DFT results

Formula; Case; Method; Remark; Result
non-crystalline In–Ga–Zn oxide with [In]:[Ga]:[Zn] = 1:3:6; Ga atom (bonded to 4 O at 1.82 to 1.89 Å), non-defective cell, melt-quench realization 8; HSE06 on r2SCAN geometries; "such values missed their lab check; a learned potential made the glass"; C_Q (e²qQ/h) of ⁷¹Ga -9.8 MHz
amorphous gallium-zinc oxide (2:1 Ga:Zn); "Zn atom (bonded to 5 O; to 4 O without the defect; 3.58 Å from the defect) at an O vacancy holding two H (charge 0; as two H on metals; the missing O was bonded to 2 Ga and 1 Zn; nearest metals Ga at 1.7 Å, Zn at 1.8 Å, Ga at 2.1 Å, Ga at 3.0 Å and Ga at 3.3 Å)"; LAK on r2SCAN geometries; "such values missed their lab check; a learned potential made the glass"; C_Q(⁶⁷Zn) 15.6 MHz